Fd-3m Ca2Ta2O7(100) on I41/amd TiO2(112), fit 2 was studied in r2SCAN+rVV10, where its work of separation equals 0.785 J/m², its shortest distance across equals 1.82 Å and its interface dipole equals 0.252 eV.
the Ta2B(101)/cubic TaN(100) interface, coincidence cell 2 was studied in r2SCAN+rVV10, where its work of separation equals 3.29 J/m², its shortest distance across equals 2.03 Å and its contact potential equals 0.848 eV.